Calculated properties

[rev-vdW-DF2] atomic Ti adsorbed on Si/Ti-terminated C54-TiSi2(131) (axes a < b < c): minimum bond length from adsorbed-species titanium to surface silicon = 2.36 angstrom, minimum Ti-Ti bond length between adsorbate and surface = 2.76 angstrom
[rev-vdW-DF2] Ti(cyclo[CCHCHCHCHCH]) adsorbed on Si/Ti-terminated Ti5Si3(0001) (remark: the program warned about an electronic state): minimum bond length from adsorbed-species titanium to surface silicon = 2.53 angstrom, minimum Ti-Ti bond length between adsorbate and surface = 2.54 angstrom, minimum bond length from adsorbed-species carbon to surface silicon = 1.99 angstrom, minimum bond length from adsorbed-species carbon to surface titanium = 2.21 angstrom, minimum bond length from adsorbed-species hydrogen to surface titanium = 2.13 angstrom, length of the longest Ti-C bond within the adsorbed species = 2.30 angstrom